First-principles data

| formula | space group | system | theory | remark | a$_{iso}$(⁹¹Zr) [MHz] |
|---|---|---|---|---|---|
| monoclinic ZrO$_{2}$ | No. 14 | Cl–F complex (Cl$_\text{O}$–F$_\text{O}$), charge -1, spin 1/2, on the O site with 3 Zr at a mean 2.09 Å and the O site with 3 Zr at a mean 2.09 Å, about C1 symmetry, nucleus: Zr with 6 O at 2.09 to 2.37 Å and 1 Cl at 2.49 Å, with the most spin | PBEsol on HSE06 geometries | hardly checked against measurements for such a metal; this charge is never the stable one; much of the isotropic part may be the PAW potential's error; the isotropic part is numerically unsure by about 3 MHz; the orbital term is left out, and may be large; the isotropic part lacks core polarization | 26.8 |
| HfZrO4 | Pc | Al on Hf's site next to La on Zr's site, polar orthorhombic phase, Hf and Zr in alternate (001) planes, charge -1, spin 1/2, about C1 symmetry, nucleus: Zr with 7 O at 2.06 to 2.28 Å, 2.14 Å from the atom with the most spin | HSE06 hybrid DFT | this charge is never the stable one; the isotropic part is numerically unsure by about 3 MHz; the isotropic part lacks core polarization | 14.4 |